tetragonal Mg₂Ca₇SrBa₂ (I4mm, No. 107) / r²SCAN+SOC / V/N 44 Å^3/atom
YScIn2N4 (P2/m) / DFT (PBEsol) / m_e* 0.27 m₀
Ca2CuNi2 (Immm) / DFT (PBEsol) / E_form -0.1 eV per atom
trigonal WTaS₃Se (P3m1, No. 156) / r²SCAN+D3(BJ)+SOC / electronic DOS in a window of about ±0.2 eV centered on the Fermi energy 0.369 states/eV per atom
ScMn2Si2 (I4/mmm) / HSE06 hybrid DFT (remark: doubtful) / V/N 17 Å^3/atom
tetragonal ZnTaGe₂ (P4/nmm, No. 129) / DFT (PBEsol) (remark: without LO-TO splitting) / maximum zone-center phonon frequency (no LO-TO splitting) 240 cm^-1
MgAgCu2 (I-4m2) / DFT (PBEsol) / (ρλ)_avg over directions 7.974 10⁻¹⁶ Ω m² / ρλ figure of merit for basal-plane transport 8.250 10⁻¹⁶ Ω m² / ρ × λ parallel to the c axis 7.475 10⁻¹⁶ Ω m² / isotropic Poisson ratio (VRH) 0.369
cubic strontium nitride fluoride (Fd-3m, No. 227) / HSE06 hybrid DFT / E_form -1.9 eV per atom
orthorhombic CuNiPtHf (Pmmm, No. 47) / DFT (PBEsol) / lowest zone-center optical phonon frequency (negative if imaginary) 110.4 cm^-1 / EPC constant λ 0.410 / mean free path of electrons at 300 K 4.352 nm
trigonal Al₃GaSb₄ (P3m1, No. 156) / r2SCAN meta-GGA (remark: doubtful) / ε_s 12
tetragonal AlIr₂TaCa (I-4m2, No. 119), on the lattice of CaZrIr2Al / HSE06 hybrid DFT / electronic DOS in a window of about ±0.2 eV centered on the Fermi energy 0.490 states/eV per atom
trigonal PdTaTe₃S (P3m1, No. 156) / rev-vdW-DF2 / V/N 25 Å^3/atom